Simulation summary

an isolated pair of neutral Co and Sr atoms, lowest electronic state found, classical scattering by the repulsive part of the potential, Co striking Sr at rest, by laboratory energy by scalar-relativistic r²SCAN (remark: not checked against measurements) → nuclear stopping cross section per target atom at a projectile energy of 167 eV 291 eV Å², nuclear stopping cross section per target atom at a projectile energy of 502 eV 565 eV Å², nuclear stopping cross section per target atom at a projectile energy of 1673 eV 1080 eV Å², nuclear stopping cross section per target atom at a projectile energy of 5018 eV 1660 eV Å²
bare (111) slab of bixbyite-phase Y2O3, C atom (in C2H3O2; bonded to 2 O and C) of reacted acetic acid (split into C2H3O2 (on Y) and H (on O)), θ = 0.52 nm⁻² by r²SCAN ΔSCF on r²SCAN+rVV10 geometries (remark: not checked against measurements; other products may be lower) → initial-state C 1s binding energy shift with respect to C bound to 2 O and another C in gaseous AcOH 0.18 eV